Simulation summary

the gas-phase dissociative electron attachment e⁻ + RuHCl → RuH + Cl⁻ | ωB97M-V//ωB97X-D3(BJ) (remark: not checked against measurements; a ground state's spin is unsure) | thermochemical threshold energy at 0 K -0.13 eV
gas-phase ion-pair formation e⁻ + MgCp(SH) → Mg(SH)⁺ + Cp⁻ + e⁻ | B2GP-PLYP-D3(BJ)//ωB97X-D3(BJ) (remark: not checked against measurements) | thermochemical threshold energy at 0 K 9.03 eV
gas-phase dissociative electron attachment e⁻ + AlMeCl2 → AlMeCl⁻ + Cl | PBE0-D3(BJ)//ωB97X-D3(BJ) (remark: not checked against measurements) | thermochemical threshold energy at 0 K 3.56 eV
gas-phase dissociative ionization e⁻ + GeH(OMe)2 → GeH(OMe)⁺ + OCH3 + 2 e⁻ | B2GP-PLYP-D3(BJ)//ωB97X-D3(BJ) (remark: not checked against measurements) | thermochemical threshold energy at 0 K 10.88 eV